As measured, NaAlO2 (Pna21) has a formation enthalpy of -1137.3 kJ/mol (298 K). At the r²SCAN level, beta-sodium aluminum dioxide shows a formation energy from the elements of -2.81 eV per atom. According to GGA-PBEsol, Pd2YSi2 (I4/mmm, tetragonal) has an intrinsic (phonon-limited) resistivity along the easy transport direction at 300 K of 9.13 micro-ohm cm, a ρ_max/ρ_min over crystal directions of 2.40, a phonon-limited electrical resistivity at 77 K from the Ziman formula of 2.44 micro-ohm cm, a relative temperature coefficient of the electron-phonon resistivity, d(ln ρ)/dT, at 300 K of 0.368 % per K, a Drude relaxation time at 300 K of 11.0 fs and a plasma frequency (PBEsol) of 5.44 eV. At the r2SCAN+rVV10 level, Ta3CsTe3 (Immm, orthorhombic) shows a mass per unit volume of 8.21 g/cm^3, a decomposition energy ΔEd (compound minus competing phases) of 111 meV per atom, a cohesive energy Ec of 5.22 eV per atom and an electronic DOS g(EF) of 0.13 per eV per atom. According to r2SCAN+rVV10, Bi3O2SCl3 (P4mm, tetragonal) has a mass per unit volume of 6.69 g/cm^3, a decomposition energy ΔEd (compound minus competing phases) of 66 meV per atom and a cohesive energy Ec of 3.48 eV per atom. At the r²SCAN level, CsGaF3 (P-3m1) shows a formation energy from the elements of -2.78 eV per atom. According to GGA-PBEsol, SiP (silicon monophosphide) (Fm-3m, cubic) has a magnetic moment per atom of 0.00 μB/atom. According to r²SCAN, PbGa5Ba5 (P-6m2, hexagonal) has a formation energy from the elements of -0.60 eV per atom. At the r²SCAN level, Ti3ScN4 (Pm-3m, cubic) shows a width of the photon-energy range with indefinite permittivity of 0.00 eV, a CIELAB chroma C*ab of 51, a CIE 1976 lightness (L*) of 69, a red–green coordinate a* of 32, a b* value of 40 and a lowest plasma energy Ep over electric-field directions of 6.79 eV.